First-principles data

crystal & space group & system & functional & remark & result & experiment \\
\hline
InAlN$_2$ & #156 & Cd substitutional on In, +1.5% biaxial strain in the (0001) plane (indexed on the ordered cell), 1 in 9 & PBE & doubtful: the moment doesn't fit the electron count, so bands are partly filled on this k-mesh & calculated largest energy gap near the Fermi level 0.775 eV; calculated gap between the highest occupied and lowest unoccupied levels 0.000 eV & Al0.5In0.5N (alloy, wurtzite, P63mc): optical gap = 2.56 eV (film, sputtered on sapphire, degenerate n-type 10^20-10^21 cm-3, Burstein-Moss shifted) \\
K$_4$HgP$_2$ & #166 & Rb substitutional on K (10-fold site), on 1 of 16 sublattice sites & HSE06@PBE & - & calculated largest energy gap near the Fermi level 1.608 eV; calculated gap between the highest occupied and lowest unoccupied levels 1.608 eV & - \\
Hf$_3$ZrS$_8$ & #12 & - & HSE06 & - & calculated largest energy gap near the Fermi level 1.533 eV; calculated gap between the highest occupied and lowest unoccupied levels 1.533 eV & - \\
ThO2 & I4/mmm & N substituting for O, under -2% of biaxial strain in the (001) plane, 1 in 16 & PBEsol & - & calculated largest energy gap near the Fermi level 3.706 eV; calculated gap between the highest occupied and lowest unoccupied levels 0.000 eV & undoped ThO2 (Fm-3m): band gap = 5.75 eV \\
SiO$_2$ & #46 & N substitutional on O (site 3 of 3), 12.5% N doping & HSE06@PBE & - & calculated largest energy gap near the Fermi level 3.627 eV; calculated gap between the highest occupied and lowest unoccupied levels 2.679 eV; total spin moment m$_s$ of the cell 1 μB; largest atomic spin magnetic moment 0.279 μB & undoped SiO2 (phase not stated): band gap = 9.0 eV (indirect) \\
MgCdTe$_2$ & #156 & S substitutional on Te (site 4 of 6), on 1 of 18 sublattice sites & HSE06@PBE & - & calculated largest energy gap near the Fermi level 1.743 eV; calculated gap between the highest occupied and lowest unoccupied levels 1.743 eV & - \\
Bi$_4$SSe$_5$ & - & Pb substitutional on Bi (site 2 of 4) in a sheet, on 1 of 8 sublattice sites & PBE & doubtful: the moment doesn't fit the electron count, so bands are partly filled on this k-mesh & calculated largest energy gap near the Fermi level 0.860 eV; calculated gap between the highest occupied and lowest unoccupied levels 0.000 eV & - \\
Cd$_3$ZnTe$_4$ & #156 & - & RPBE & - & calculated largest energy gap near the Fermi level 0.733 eV; calculated gap between the highest occupied and lowest unoccupied levels 0.733 eV & - \\